[HSE06 hybrid DFT] Nb4WSi3 [I4/mcm], (101) surface, 6.7 Å film: D(E) averaged from about 0.2 eV below to about 0.2 eV above E_F = 0.454 states/eV per atom
[GGA-PBEsol] PdSn, (110)-oriented film, film thickness ~10 Å (remark: doubtful): D(E) averaged from about 0.2 eV below to about 0.2 eV above E_F = 0.366 states/eV per atom